First-principles data

DFT-PBEsol run on Zn5S4Se (R3m), at 12 GPa finished: me* = 0.18 mₑ
DFT-PBEsol run on Ti2N2O (Cmc2_1), -0.75% biaxial strain parallel to (010) finished: me* = 0.89 mₑ
DFT (LDA) run on Tl3AsSe2S (Cm), uniaxial strain ε = -1.6% along [001] (remark: doubtful: the gap is so narrow that the bands may be inverted) finished: me* = 0.35 mₑ
DFT-PBEsol run on HfTiO4 (hafnium titanate) (Pmmm), uniaxial strain ε = -1.2% along [100] (remark: doubtful) finished: me* = 0.94 mₑ
DFT-PBEsol run on ZrHfIn4Si2O14 (Cm) finished: me* = 0.42 mₑ
DFT-PBEsol run on GaSc4N5 (R-3m) (remark: doubtful: the gap is so narrow that the bands may be inverted) finished: me* = 0.29 mₑ
DFT-PBEsol run on PbSi4C5 (I-4) finished: me* = 0.34 mₑ
GLLB-SC run on ZnZrI6 (R3), +4.5% shear strain between [11-20] and [1-100] (remark: doubtful) finished: me* = 0.71 mₑ
rev-vdW-DF2 run on TiSn3S4Se4 (P-3m1) (remark: doubtful: the gap is so narrow that the bands may be inverted) finished: me* = 0.46 mₑ
DFT-PBE run on ZnPbSSe (P3m1), pressurized to 2 GPa finished: me* = 0.72 mₑ
MS2 run on HgMg5Se2Te4 (P3m1) finished: me* = 0.14 mₑ
DFT-PBE run on CsKSnCl6 (F-43m), -2.4% uniaxial strain along [001] finished: me* = 0.60 mₑ
DFT-PBE run on Zn3CdS2Te2 (P-4m2) finished: me* = 0.09 mₑ
DFT (LDA) run on AlN (aluminum nitride), pressurized to 6 GPa finished: me* = 0.31 mₑ
PBE+D3(BJ) run on Ga2In6Se5S3 (Pm), -1.6% biaxial strain parallel to (001) finished: me* = 0.13 mₑ
r2SCAN+D3(BJ) run on SnPbPSb (R3m) finished: me* = 0.35 mₑ